First-principles data

| crystal | system | method | remark | mass-weighted atomic displacement between the relaxed -2 and -3 charge states [amu^½ Å] | largest atomic displacement between the -2 and -3 charge states [angstrom] |
|---|---|---|---|---|---|
| beta-silicon nitride | Rh_Si defect, total spin moment of 1 μB in the -2 charge state and 0 μB in the -3 charge state, with a metastable structure in the -2 charge state | HSE06 | one charge is never the lowest (negative U); the spin is unsure | 8.75 | 1.17 |